First-principles data

| crystal | space group | case | experiment | method | result |
|---|---|---|---|---|---|
| Au₂N₂C₂SO | Pm, no. 6 | (001) biaxial strain, ε = +3% | - | TPSSh | computed energy band gap 2.76 eV |
| In2O3 | C2/m | - | In2O3 (Ia-3): band gap = 2.7 eV | PBE0 | computed minimum direct band gap 2.894 eV |
| LaWO₄ | Cmmm, no. 65 | - | - | DFT (PBEsol) | formation energy per atom -2.54 eV/atom |
| Sr2Br3Cl | P-4m2 | - | - | HSE06+BSE | BSE refractive index at 589 nm 1.980 |